crystal & symmetry & case & method & remark & result \\
\hline
underdense amorphous InGaZnO$_{4}$ of density 5.24 g/cm³ & - & In atom (neighbours O at 2.03, 2.16, 2.21 and 2.24 Å; nearest metal In at 3.03 Å; 2.46 Å from the defect) at an O vacancy (charge +1; the missing O was bonded to 2 In and 2 Zn; nearest metals In at 2.2 Å, Zn at 2.4 Å, In at 2.5 Å, Zn at 2.6 Å and Ga at 3.7 Å) & r2SCAN meta-GGA & a learned potential made the glass; this form is never the stable one in HSE06 & s-projected atomic spin population (PAW sphere) 0.058 electrons; p-orbital spin population in the atom's PAW sphere 0.035 electrons; net spin of d character in the atom's projector augmented-wave sphere 0.007 electrons \\
an adlayer of atomic O on W(110) & - & 1.14 nm² cell & RPBE//rev-vdW-DF2 & the surface itself rearranges; at best metastable in rev-vdW-DF2 & ΔE$_{f}$ per adsorbate at 19.3 nm^-2 vs. O$_{2}$(g), mean -2.77 eV \\
polar orthorhombic (Pca21) Hf0.5Zr0.5O2 with Si on 3.12% of the cation sites & - & stress-free, one quasi-random Zr16Hf15SiO64 cell & DFT-LDA & not checked against measurements & Hill bulk modulus, B$_{H}$ 227 GPa; shear modulus G (VRH) 111 GPa \\
CCHCO* → CHC* + CO* on Ir(211) & - & - & RPBE//rev-vdW-DF2 & - & E$_{TS}$ − E$_{IS}$, with the adsorbed reactant as initial state 0.35 eV \\
dissociation of adsorbed SiHI$_{2}$ into adsorbed SiHI and I on the Co/Si-terminated CoSi(100) surface & - & - & r²SCAN+rVV10//rev-vdW-DF2 & not checked against measurements; a bond is so stretched that an adsorbate may be little more than its pieces; the slab's lower magnetic state isn't used & reaction energy at infinite separation of the adsorbed species 0.04 eV \\
non-crystalline HfO$_{2}$ with 6.7 surface OH groups per square nanometer & - & reaction O-H* + MoO2Cl2 → O-MoO2Cl* + HCl at a full inhibitor layer of aniline (bound by aniline + OH* → C6H6N* + H2O; 4.2 per nm²), less one molecule per cell,, 10 Pa gas pressure, 1.19 nm² cell & transition-state theory on rev-vdW-DF2//r²SCAN+rVV10 & not checked against measurements; a higher saddle may lie on the way; one patch of a glass that a learned potential made; with estimated vibrations & log10 of the site-normalised net rate (s⁻¹) at 250 °C, parallel reactions not considered -2.5; log10 of the site-normalised net rate (s⁻¹) at 400 °C, parallel reactions not considered -2.2; log10 of the site-normalised net rate (s⁻¹) at 550 °C, parallel reactions not considered -2.0 \\
sinoite (Si$_{2}$N$_{2}$O) & - & $\mathrm{Co_{Si}}$, minimum-energy configuration at every charge state & HSE06 hybrid DFT & the supercell may bias an open shell's anisotropy; not checked against measurements & dE_f/dε_∥ ((001) biaxial strain, tension positive, charge state -1, E$_{F}$ = E$_{VBM}$) -163 meV/%; linear coefficient of E$_{f}$(ε) for uniaxial stress in the [100] direction, ε > 0 in tension, charge state -1, ε$_{F}$ at the VBM -94 meV/% \\
polar orthorhombic (Pca21) ZrO$_{2}$ with Ba on 6.25% of the cation sites and compensating vacancies on 3.12% of the O sites & - & mechanically free, single Zr$_{30}$Ba$_{2}$O$_{62}$ SQS, monodomain, long axis as 1, polarization as 3, sign of P taken from the fluorite reference & HSE06 hybrid DFT & not checked against measurements & piezoelectric modulus d$_{33}$ -2.3 pm/V; piezoelectric modulus d$_{31}$ -3.9 pm/V; piezoelectric modulus d$_{32}$ -6.3 pm/V; piezoelectric modulus d$_{15}$ -10.7 pm/V; piezoelectric modulus d$_{24}$ 4.1 pm/V; effective d33,f of a film clamped by its substrate, along c -5.08 pm/V \\
cubic NiAl & #221 & (100) equi-biaxial tensile straining with free Poisson relaxation perpendicular to the plane & r2SCAN meta-GGA & - & through-thickness strain at 0.8% equibiaxial strain -1.0 %; through-thickness strain at 2% equibiaxial strain -2.3 %; through-thickness strain at 4% equibiaxial strain -4.2 %; through-thickness strain at 6% equibiaxial strain -5.8 % \\
cubic GaAs & #216 & As primary knock-on atom (PKA), 144-atom simulation box at 0 K, individual trajectory at recoil energy 14.3 eV, 4 bonded Ga neighbours, impulse along [0.75 0.4 1] at 54° to the direction towards one of them, As atom 3.8 Å forward along the recoil axis and 1.3 Å off it & r²SCAN molecular dynamics & - & displacement of the primary knock-on atom from its lattice site at 60.43 fs 2.82 angstrom; displacement of the primary knock-on atom from its lattice site at 93.27 fs 3.56 angstrom; displacement of the primary knock-on atom from its lattice site at 139.82 fs 4.29 angstrom; displacement of the primary knock-on atom from its lattice site at 199.82 fs 4.69 angstrom; displacement of the primary knock-on atom from its lattice site at 304.82 fs 5.07 angstrom; displacement of the primary knock-on atom from its lattice site at 454.82 fs 4.33 angstrom \\
the reaction Rh(CO)* → Rh* + CO* on Rh(111) precovered with 7.9 O per nm² & - & 1.01 nm² cell & rev-vdW-DF2 & the layer rearranges into a higher form than its reference, and a lower one may exist; the search may have missed a lower arrangement of the layer & transition-state Rh–C bond length for the bond being broken 2.73 angstrom; imaginary frequency of the transition state (magnitude, rigid slab) 37 cm⁻¹; Bader charge on the adsorbate in the transition state (net) 0.13 e; ΔE$_{ZPE}$‡ for the forward reaction -0.03 eV \\
gas-phase reaction HfBr4 + H2S → HfBr3(SH) + HBr & - & - & PBE0-D3(BJ) & - & absolute value of the TS imaginary frequency 93 cm⁻¹; length of the S-H bond being cleaved at the first-order saddle point 1.914 angstrom; length of the Hf-Br bond being cleaved at the first-order saddle point 3.033 angstrom; d(Br-H) of the forming bond in the transition state 1.533 angstrom; d(Hf-S) of the forming bond in the transition state 2.513 angstrom \\